Calculated properties

Hf3Zr2N5 in C2/m was studied in GGA-PBE, where its lattice parameter along the a axis equals 10.70 Å, its b lattice parameter equals 3.218 Å and its unit-cell parameter c equals 7.915 Å.

A sheet of 2H-PbI2 in P-3m1 (1 layer) was studied in PBE0@PBE, where its theoretical band gap equals 4.0 eV. In experiments on bulk PbI2 (2H, P-3m1), the band gap is 2.53 eV.